DFT results

Mn3ZnC in Pm-3m, cubic was studied in r²SCAN (remark: metallic, and in good metals electrons carry most of the heat), where its Pugh's ratio B/G equals 1.30, its vl equals 6.15 km s⁻¹, its S-wave velocity VS equals 3.79 km s⁻¹, its vm equals 4.19 km s⁻¹, its θD equals 537 K and its minimum lattice contribution to the thermal conductivity equals 1.4 W m⁻¹ K⁻¹.

Ni3Rh3Se8 in R-3m, rhombohedral was studied in r²SCAN, where its nickel 3d density of states at the Fermi energy per eV per nickel atom equals 0.75, its rhodium 4d density of states at the Fermi energy per eV per rhodium atom equals 0.42 and its selenium 4p density of states at the Fermi energy per eV per selenium atom equals 0.46.

Within HSE06, LaMnTeO6 in C2/c, monoclinic is found to have a computed minimum direct band gap of 2.97 eV and a computed fundamental gap including spin–orbit effects of 2.89 eV.

NiPd8Au2 in P-1 was studied in r²SCAN, where its total magnetic moment per atom equals 0.29 μ_B/atom.

Within r²SCAN, W2MoNiB3 in Cmcm is found to have a reflectance at 450 nm of 53 %, a reflectance at 550 nm of 55 %, a reflectance at 633 nm of 58 % and a reflectance at 650 nm of 58 %.

Within r²SCAN, Sr2Pd4Sn3Ge in P-4m2, tetragonal is found to have a size of the Ge NMR quadrupolar coupling CQ of 40.0 MHz and a maximum germanium nuclear quadrupole resonance (NQR) frequency of 6.66 MHz.

Within r²SCAN, MnRh3Zn4 in P4/mmm, tetragonal is found to have a rigidity modulus of 70.8 GPa, a Young's modulus E of 185 GPa, a Poisson's coefficient ν of 0.31, a D_calc of 9.58 g/cm^3, an incompressibility K of 158 GPa and a universal elastic anisotropy index of 1.4.

Within r2SCAN+U, Li4NpO5 in I4/m is found to have a number of electrons in occupied 6d states per Np atom of 1.8, a band center ε_6d − E_VBM of occupied Np states of -3.39 eV, a number of electrons in occupied 5f states per Np atom of 3.6, a band center ε_5f − E_VBM of occupied Np states of -1.26 eV, a number of electrons in occupied 2p states per O atom of 4.8 and a band center ε_2p − E_VBM of occupied O states of -2.09 eV.

Within r²SCAN, FeCoSi in P-62m, hexagonal is found to have a reflectance at 450 nm of 48 %, a reflectance at 550 nm of 55 %, a reflectance at 633 nm of 55 % and a reflectance at 650 nm of 55 %.

Ba3Mn2O6 in I4/mmm, tetragonal was studied in HSE06, where its magnitude of the largest Mn magnetic moment within atomic spheres equals 3.27 μB and its magnitude of the largest O magnetic moment within atomic spheres equals 0.16 μB.

ZnGeTeO6 in P-31c was studied in r²SCAN, where its electron DOS mass mde equals 0.29 m_e, its Nc at room temperature equals 3.9e+18 cm⁻³, its energy distance from the lowest conduction band to the next equals 1.63 eV, its effective mass of a hole (m*h) equals 4.1 m_e, its hole density-of-states effective mass equals 13 m_e and its effective DOS Nv (T = 300 K) equals 1.2e+21 cm⁻³.

Cu2NiSiS4 in Fmm2, orthorhombic was studied in r²SCAN, where its elastic stiffness C44 equals 38.4 GPa, its elastic stiffness C55 equals 56.2 GPa and its elastic stiffness C66 equals 20.5 GPa.